| crystal | symmetry | system | theory | remark | result |
|---|---|---|---|---|---|
| amorphous Al₂O₃ surface at a coverage of 7.2 OH per nm² | - | Zr atom (in C8H25N4Zr; bonded to 4 N, and to 2 O of the surface) of reacted Zr(NMe2)4 (turned into C8H25N4Zr (with H from the slab, on O)), coverage 0.45 per nm² | r2SCAN ΔSCF on r2SCAN+rVV10 geometries | not checked against measurements; one small patch, and a learned potential made the glass; the surface is metastable, as it has a lower form; other products may be lower; less sure for a transition metal in a compound | core-level Zr 3d5/2 binding-energy shift (relative to Zr bonded to 4 N in gaseous Zr(NMe2)4) 0.15 eV; initial-state part of the Zr 3d5/2 shift (relative to Zr bonded to 4 N in gaseous Zr(NMe2)4) 0.71 eV; final-state (screening) part of the Zr 3d5/2 shift (relative to Zr bonded to 4 N in gaseous Zr(NMe2)4) -0.56 eV |
| a regular Si-O bond near the interface of HfSiO4 on Si(001) | - | 0.1 Å into the Si from interface 1, the upper (001) face of Si against HfSiO4, total charge 0, reaction: Si-O + H2 → Si-H + H-O | r2SCAN + harmonic transition-state theory | one path at one site in one model; only H's modes are counted; no tunnelling; not checked against measurements | kinetic isotope effect on the forward rate, hydrogen over deuterium (at 125 °C) 1.5; kinetic isotope effect on the forward rate, hydrogen over deuterium (at 400 °C) 1.6; kinetic isotope effect on the reverse rate, hydrogen over deuterium (at 125 °C) 3.0; kinetic isotope effect on the reverse rate, hydrogen over deuterium (at 400 °C) 2.0 |
| rock-salt MgO | - | diffusion of interstitial platinum, path: the lowest for long-range travel, charge +2 | r2SCAN | not checked against measurements | migration barrier at a hydrostatic volume change of -1.5% 0.790 eV; migration barrier at a hydrostatic volume change of +1.5% 0.817 eV; migration barrier at -2% biaxial strain in the (001) plane in the most favourable orientation 0.881 eV; migration barrier at +2% biaxial strain in the (001) plane in the most favourable orientation 1.295 eV; migration barrier at -1% strain under uniaxial stress along [110] in the most favourable orientation 0.841 eV; migration barrier at +1% strain under uniaxial stress along [110] in the most favourable orientation 0.909 eV |
| a-Ga-Zn-O (cation ratio Ga:Zn = 1:1) | - | Zn atom (bonded to 4 O; 3.90 Å from the defect) at an O vacancy holding one H (charge +1; as H on metal; the missing O was bonded to 2 Ga and 1 Zn; nearest metals Ga at 1.5 Å, Ga at 2.1 Å, Zn at 2.3 Å, Ga at 3.3 Å and Ga at 3.4 Å) | HSE06 on r2SCAN geometries | such values missed their lab check; a learned potential made the glass | quadrupole coupling C_Q of ⁶⁷Zn -23.2 MHz |
| superlattice built from repeated rutile TiO₂/ZrO₂ (101) bilayers | - | 1 and 3 cation planes in turn, stress-free, space group Pc, the ideal rutile cell's axes | PBEsol on r2SCAN+rVV10 geometries | not checked against measurements | mean Born effective charge of O along a -2.75 e; mean Born effective charge of O along b -2.82 e; mean Born effective charge of O along c -3.29 e |
| 3C-SiC | F4̄3m, No. 216 | missing silicon atom adjacent to an oxygen-for-carbon substitution (V_Si–O_C), in its lowest form at each charge | HSE06 | not checked against measurements | relaxation volume (charge +1, Fermi level at the valence band top) 0.4 Å³; relaxation volume (charge +1, Fermi level at the conduction band bottom) 0.0 Å³; slope of the formation energy with tensile biaxial strain in the (001) plane (charge +1, Fermi level at the valence band top, minimum over orientations) -22 meV/%; slope of the formation energy with tensile biaxial strain in the (001) plane (charge +1, Fermi level at the valence band top, maximum over orientations) 0 meV/%; slope of the formation energy with tensile strain under uniaxial stress along [110] (charge +1, Fermi level at the valence band top, minimum over orientations) -37 meV/%; slope of the formation energy with tensile strain under uniaxial stress along [110] (charge +1, Fermi level at the valence band top, maximum over orientations) 37 meV/% |
| the gas-phase dissociation ReO(NMe2)⁺ → ReO + NMe2⁺ (rearranged) | - | - | ωB97M-V//ωB97X-D3(BJ) | not checked against measurements; a ground state's spin is unsure; lacks the spin-orbit correction | dissociation energy at 0 K 2.23 eV |
| aqueous cleavage of the Si-O bond of Si(C(CH3)3)(CH3)2-OSiH3 (a cluster model of a silylated oxide or low-k film) by OH⁻ | - | 3 further explicit waters, etchant at 1 mol/L, associative path | ωB97M-V/C-PCM//B3LYP-D4 | this method missed its lab check | Gibbs energy barrier at 25 °C (largest rise from the reactants or any minimum reached first) 87.6 kJ/mol; log10 of the Eyring rate per bond in s⁻¹ (25 °C, 1 mol/L of etchant) -2.5 |
| diamond-cubic Ge | Fd-3m | Ga on Ge's site next to In on Ge's site, net spin 1 μB at charge -1 and 0 μB at charge -2 | HSE06 + one-dimensional multiphonon theory | the pair isn't bound at some charges; from an extrapolated curve; other routes probably dominate; such values missed their lab check badly, and real capture can be far faster | direct multiphonon capture cross-section at 300 K (hole capture at charge -2) 2.8e-15 cm²; direct multiphonon capture cross-section at 150 K (hole capture at charge -2) 3.5e-16 cm²; direct multiphonon capture cross-section at 450 K (hole capture at charge -2) 8.5e-15 cm²; direct multiphonon capture coefficient at 300 K (hole capture at charge -2) 5.3e-08 cm³/s; activation energy of the capture cross-section near 300 K (hole capture at charge -2) 0.08 eV |
| clean Sc₂O₃(111) surface of the bixbyite phase | - | reaction Sc(CF3COO)* + CF3COOH(g) → Sc(CF3COO)2* + H* (on O) at a top Sc atom (originally bonded to 5 O), 1.67 nm² cell | HSE06-D3(BJ)//r2SCAN+rVV10 | not checked against measurements; a state may be metastable | reaction energy of the ligand's uptake -1.40 eV |
| HfO₂ | Pca2₁, No. 29 | zirconium-for-hafnium substitution adjacent to a lanthanum-for-hafnium substitution (Zr_Hf–La_Hf), charge 0, spin 1/2, about C1 symmetry, nucleus: O with 1 O at 2.08 Å, 2 Hf at 2.09 to 2.10 Å and 1 La at 2.32 Å, with the most spin | HSE06 | a lower, rearranged state exists; the electron may be partly the host's own | isotropic ¹⁷O hyperfine coupling a -58.1 MHz; axial ¹⁷O hyperfine coupling b (A∥ = a + 2b) -87.2 MHz; quadrupole coupling eQVzz/h of ¹⁷O -9.03 MHz; field-gradient asymmetry η 0.40; net spin on the atom (in its Voronoi cell) 0.528 electrons; net s spin on the atom (in its PAW sphere) 0.011 electrons |
| formation of N(CH₃)₂* and SiH₃* from SiH₃N(CH₃)₂* on the Si-terminated (101̄2) face of NbSi₂ precoated with silicon at 13.7 at./nm² | - | 1.53 nm² cell | rev-vdW-DF2 | this method missed its lab check on clean surfaces' barriers; the layer has a lower arrangement that the search missed; the surface itself rearranges | energy of the transition state relative to the gas-phase reactant -0.40 eV |